Simulation summary

formula, space group, case, theory, result, experiment
TiO2, P6222, "(10-11) surface, 7.8 Å film", PBE, valence band maximum below the vacuum level 7.8 eV, TiO2 (phase not stated): ionisation energy 7.3 eV
Si6Ge5Sn, P3m1, "B at the Si position (B(Si)) (site 3 of 6), 1-in-18 replacement", GFN1-xTB (tight binding), "near-Fermi-level density of states (DOS, window half-width ≈ 0.4 eV) 0.130 states/eV per atom", -